Calculated properties

Within PET-OMat-S+D3(BJ) (machine-learned potential), an isolated sheet of Sn3S4Se2 (Cm) (1L nanosheet) is found to have a formation energy per atom of -0.40 eV atom⁻¹.
InScN2 (R-3m) was studied in DFT (LDA) (remark: doubtful: it includes the strain energy of another functional's geometry), where its formation energy per atom equals -1.35 eV atom⁻¹.
Ta2YLaO8 (P2) was studied in vdW-DF-C09, where its formation energy per atom equals -3.63 eV atom⁻¹.
Within PET-MAD-S 1.6 (machine-learned potential), HfTi2V2N5 (Immm) is found to have a formation energy per atom of -1.65 eV atom⁻¹.
An isolated sheet of PbBrI (P3m1) (1L nanosheet) was studied in DFT (LDA), where its formation energy per atom equals -1.01 eV atom⁻¹.
Within DFT-r2SCAN, Zr2GeSiO8 (Imm2) is found to have a formation energy per atom of -2.87 eV atom⁻¹.
Within vdW-DF-C09, HfZr4N5 (I4/m) (remark: doubtful: it includes the strain energy of another functional's geometry) is found to have a formation energy per atom of -2.26 eV atom⁻¹.
Al2GaInN4 (P1) was studied in WC (remark: doubtful: it includes the strain energy of another functional's geometry), where its formation energy per atom equals -0.81 eV atom⁻¹.
Within SevenNet-0 (machine-learned potential), IrO2 (Pa-3) is found to have a formation energy per atom of -0.71 eV atom⁻¹. Experimentally, IrO2 (P42/mnm) has a formation enthalpy of -249.4 kJ/mol.
LiAgF4 (P21/c) was studied in rev-vdW-DF2 (remark: doubtful: it includes the strain energy of another functional's geometry), where its formation energy per atom equals -1.67 eV atom⁻¹.
Sb4SeTe5 (C2/m) was studied in DFT-r2SCAN (remark: doubtful: it includes the strain energy of another functional's geometry), where its formation energy per atom equals -0.16 eV atom⁻¹.
Within MACE-MPA-0 (machine-learned potential), Mg2Zn2Te3Se (R3m) is found to have a formation energy per atom of -0.72 eV atom⁻¹.
WMoHf2O10 (Cm) was studied in r²SCAN+rVV10, where its formation energy per atom equals -2.76 eV atom⁻¹.
Within DFT-PBE, CoPdGeSi (P21) (remark: doubtful: it includes the strain energy of another functional's geometry) is found to have a formation energy per atom of -0.27 eV atom⁻¹.
Within SevenNet-0 (machine-learned potential), L10 MnPt (remark: not the ground state) is found to have a formation energy per atom of -0.36 eV atom⁻¹.
AgPTe3 (C2/m) was studied in PET-OMat-S (machine-learned potential), where its formation energy per atom equals 0.08 eV atom⁻¹.